r2SCAN+rVV10 predicts that Pca21 HfO2(110) on Im-3m Fe(110) (remark: an idealized interface; this method failed its lab check) has an inverse interface capacitance (electronic response only) of -0.7 m²/F and a ΔEOT in the optical (ion-clamped) limit of -0.2 Å.

r2SCAN+rVV10 predicts that P6_3/mmc boron nitride (0001)/graphene (remark: an idealized interface; this method failed its lab check) has an inverse interface capacitance (electronic response only) of 5.8 m²/F and a ΔEOT in the optical (ion-clamped) limit of 2.0 Å.

r2SCAN+rVV10 predicts that P2_1/c zirconia (110)/Fm-3m silver (100) (remark: an idealized interface; this method failed its lab check) has an inverse interface capacitance (electronic response only) of 1.2 m²/F and a ΔEOT in the optical (ion-clamped) limit of 0.4 Å.

r2SCAN+rVV10 predicts that R-3c alumina (01-12)/Im-3m tungsten (100) (remark: an idealized interface; this method failed its lab check) has an inverse interface capacitance (electronic response only) of -1.2 m²/F and a ΔEOT in the optical (ion-clamped) limit of -0.4 Å.